Calculated properties

According to rev-vdW-DF2, F abstraction from ZrF4* by adsorbed Al(N(CH3)2)3, giving Al(N(CH3)2)3F* and ZrF3*, on D023-structured ZrAl3(110) with Al termination (remark: this method missed its lab check) has a reaction barrier referenced to the separately adsorbed reactants of 1.59 eV.

At the rev-vdW-DF2 level, the reaction Ir(hfac)* + O* → Ir* + CF3C(O)2CHC(CF3)O* on Ir(100) (hfac: hexafluoroacetylacetonate) (remark: this method missed its lab check; only an estimate, as no saddle converged) shows a reaction barrier referenced to the separately adsorbed reactants of 1.41 eV.